T′-lanthanum cuprate in I4/mmm, No. 139, P-on-O substitution (P_O) (4-fold site), on 1 of 20 sublattice sites; r²SCAN; density of states within about 0.4 eV of the Fermi energy: 0.087 states/eV per atom
potassium metaantimonate in Fd-3m, No. 227, As-on-Sb substitution (As_Sb), on 1 of 8 sublattice sites; r2SCANh; calculated largest spacing between adjacent energy levels near the Fermi level: 2.537 eV; calculated occupied-unoccupied gap: 2.537 eV
Al4Co3Cu in P4/mmm, No. 123; HSEsol; density of states within about 0.4 eV of the Fermi energy: 0.230 states/eV per atom
NpO5Se, Sc-on-Np substitution (Sc_Np) in a sheet, on 1 of 4 sublattice sites; PBEsol+U+SOC; valence band maximum below the vacuum level: 7.5 eV
Au4Al3 in I4/mmm, (110) surface, 12.2 Å film; SCAN+rVV10; work function: 4.9 eV
InGaS2 in C2/c, (100) surface, 11.7 Å film; WC; E_surf: 0.1 J m-2
AgLaMgSi2 in I-4m2, No. 119, neutral Ag on the La site (Ag_La), supercell of 25 atoms; LDA; density of states within about 0.4 eV of the Fermi energy: 0.342 states/eV per atom
TiPd8 in I4/mmm; r²SCAN; density of states within about 0.4 eV of the Fermi energy: 0.870 states/eV per atom
GeS2SiY4 in I-4m2, No. 119, Bi-on-Ge substitution (Bi_Ge), on 1 of 4 sublattice sites; WC; density of states within about 0.4 eV of the Fermi energy: 0.211 states/eV per atom
Ni5Pt (110) surface in P4/mmm, No. 123, 10.9 Å thick film; r²SCAN; work function: 5.0 eV
Au2FePd5 in I4/mmm, No. 139, Cr-on-Fe substitution (Cr_Fe), on 1 of 4 sublattice sites; GGA-PBEsol; substitution energy E_sub: 0.0 eV
HfSe3TeTi in Pm, No. 6; optB88-vdW; density of states within about 0.4 eV of the Fermi energy: 0.321 states/eV per atom